First-principles data

At the r2SCAN level, the (010) surface of GaIn5As6 [No. 8] (13.0 Å film) shows a valence band maximum below the vacuum level of 5.07 eV.

At the PBE level, the (100) surface of lanthanum tantalate (LaTaO4) [No. 119] (6.0 Å film) shows a valence band maximum below the vacuum level of 5.03 eV.

According to PBEsol, the (11-20) surface of HgCd2SeTe2 [No. 156] (9.0 Å film) has a valence band maximum below the vacuum level of 5.25 eV.

According to PBE, the (11-20) surface of CuPt-ordered InGaAs2 [R3m] (6.2 Å film) has a valence band maximum below the vacuum level of 4.89 eV.

At the r2SCAN level, the (11-20) surface of SrGeTeS6 [No. 149] (12.7 Å film) (remark: doubtful: the cells may differ in a second way, such as a distortion that only some of them made, so their differences needn't come from the stated change) shows a valence band maximum below the vacuum level of 6.60 eV.

At the r2SCAN level, the (11-20) surface of InScN2 [No. 156] (8.9 Å film) shows a valence band maximum below the vacuum level of 4.71 eV.

According to PBE0@PBE, the (001) surface of scheelite-type NaO4I [No. 88] (5.9 Å film) has a valence band maximum below the vacuum level of 9.92 eV.

According to PBE+D3(BJ), the (100) surface of GeSiO4 [No. 31] (7.0 Å film) has a valence band maximum below the vacuum level of 6.92 eV.

At the PBE level, a neutral sulfur-on-selenium antisite defect (SSe) (site 1 of 3) in a sheet of Sb4SSe5 (20-atom cell) shows a valence band maximum below the vacuum level of 5.51 eV.

According to LDA+SOC, a sheet of 2H-SnS2 [P-3m1] (2 layers) has a valence band maximum below the vacuum level of 6.90 eV. In experiments on SnS2 (P-3m1), the ionisation energy is 6.44 eV (single crystal, 300 K, slight surface contamination, possible band bending, XPS).

According to PBE, an atomically thin sheet of Bi2Sb2SeSTe4 has a valence band maximum below the vacuum level of 5.19 eV.

According to PBE, the (001) surface of HfWO4 [P21/c] (7.7 Å film) has a valence band maximum below the vacuum level of 3.88 eV.